{"formula": "zinc-blende silicon carbide", "case": "F-on-C substitution (F_C), charge +1, F relaxed off the site, no free-carrier scattering, 1e20 defects/cm³", "xc": "r²SCAN + T-matrix and Boltzmann transport", "remark": "this method missed its lab check on dopants that give free carriers; its structure depends on the supercell's size", "average phonon-defect scattering rate at 2 THz due to the mass difference only [ns⁻¹]": 0.0041, "average phonon-defect scattering rate at 3 THz due to the mass difference only [ns⁻¹]": 0.022, "average phonon-defect scattering rate at 4 THz due to the mass difference only [ns⁻¹]": 0.075, "average phonon-defect scattering rate at 6 THz due to the mass difference only [ns⁻¹]": 0.48, "average phonon-defect scattering rate at 8 THz due to the mass difference only [ns⁻¹]": 2.3, "average phonon-defect scattering rate at 12 THz due to the mass difference only [ns⁻¹]": 2.6}
{"formula": "alpha-Ga2O3", "sg": "R-3c", "case": "Si on Ga's site, charge +1, no free-carrier scattering, 1e20 defects/cm³", "xc": "HSE06 (partly with r²SCAN force constants) + T-matrix and Boltzmann transport", "remark": "the same calculation in r2SCAN missed its lab check on dopants that give free carriers", "average phonon-defect scattering rate at 1.5 THz due to the mass difference only [ns⁻¹]": 0.084, "average phonon-defect scattering rate at 2 THz due to the mass difference only [ns⁻¹]": 0.28, "average phonon-defect scattering rate at 3 THz due to the mass difference only [ns⁻¹]": 1.6, "average phonon-defect scattering rate at 4 THz due to the mass difference only [ns⁻¹]": 7.8, "average phonon-defect scattering rate at 6 THz due to the mass difference only [ns⁻¹]": 32, "average phonon-defect scattering rate at 8 THz due to the mass difference only [ns⁻¹]": 41}